Simulation summary

Sr2Ni4Sb3As (space group P-4m2) by DFT-r2SCAN -> As quadrupolar coupling constant C$_Q$ (absolute value) 102 MHz, highest-frequency As NQR line 51.0 MHz
indium selenide (In$_4$Se) (space group I4/m) by r2SCAN+rVV10 -> ε$_1$ at 633 nm -12, optical dielectric constant (imaginary part, 633 nm) 32